Computed values

Within transition-state theory on optB88-vdW//r2SCAN+rVV10, the reaction C4H9S* → C4H8 + S* + H* at a full inhibitor layer of butanethiol (bound by BuSH + NH2* → C4H9S* + NH3; 3.8 per nm²) on aminated monoclinic HfO2(001) surface with 3.8 NH2 and 3.8 OH groups per nm² (all in bridging sites) (1.06 nm² cell) (remark: r2SCAN+rVV10 missed its lab check on layers' densities and losses; a higher saddle may lie on the way; other bonds change too; the slab has a lower form; with estimated vibrations) is found to have a log10 of the net rate per site in s⁻¹ at 150 °C, for this reaction in the absence of competing ones of -19.3, a log10 of the net rate per site in s⁻¹ at 250 °C, for this reaction in the absence of competing ones of -13.0, a log10 of the net rate per site in s⁻¹ at 350 °C, for this reaction in the absence of competing ones of -8.7 and a log10 of the net rate per site in s⁻¹ at 450 °C, for this reaction in the absence of competing ones of -5.6.